Calculated properties

| Crystal | Space group | Functional | Result |
|---|---|---|---|
| BaCoInO<sub>4</sub> | #15 | r²SCAN+U | maximum local magnetic moment 2.79 μ_B; spontaneous magnetization 0.00 T; energy gain of the FM state over the most stable alternative spin configuration -45.8 meV per magnetic atom |
| CrRhSn2 | P-3m1 | r2SCAN | maximum local magnetic moment 3.61 μ_B; spontaneous magnetization 0.00 T; unsigned degree of spin polarisation at E<sub>F</sub> 0.00 %; energy gain of the FM state over the most stable alternative spin configuration -41 meV per magnetic atom |